According to rev-vdW-DF2, a single H atom adsorbed on free-standing pentagonal PdS2 monolayer (remark: not checked against measurements) has a ΔHf(q = 0) vs H2 gas of 0.95 eV.
According to rev-vdW-DF2, N on Te's site beside a vacancy of Te in the same plane in free-standing monolayer 2H-MoTe2 (remark: not checked against measurements) has a neutral defect formation energy referenced to N2 gas and solid Te of 2.99 eV.